When BaSrIn4O8 (P-31m) is calculated with r2SCAN+D3(BJ)-ATM, the average electron effective mass is 0.30 mₑ.
We ran r2SCAN meta-GGA on Pb2MgN6C6O6 (R-3) and found that its average electron effective mass is 1.14 mₑ.
We ran DFT-LDA on YBiO2Se (Cmcm) and found that its average electron effective mass is 0.53 mₑ.
We ran MGGAC on Al4NP2As (R3m) and found that its average electron effective mass is 0.25 mₑ.